Computed values

Calculations on Bi1 La1 O2 S1 (P3m1, #156) with TASK yield a calculated band-gap energy of 3.64 eV. Calculations on LaSb2B2N (I4/mmm) with DFT-PBEsol yield a lowest q = 0 optical phonon frequency ν_opt (minus sign if imaginary) of -34.82 1/cm.